| Formula | Space group | Case | Functional | Result |
|---|---|---|---|---|
| DyRhCu | Imma, orthorhombic | - | r2SCAN | theoretical density 10.87 g/cc; decomposition energy ΔE_d (compound minus competing phases) 25 meV atom⁻¹; density of states at the Fermi level 0.37 per eV per atom |
| SrHfAs2 | R-3m | (10-14) surface | r2SCAN | molecular CO2 adsorption energy (DFT, r2SCAN) -0.80 eV |
| Li2Ge2O5 | Ccc2 | (010) surface | r2SCAN | ionization potential (IP) 6.71 eV |
| Mn2Os(CN)6 | P-31m, trigonal | - | r2SCAN | bulk modulus B_0 70 GPa |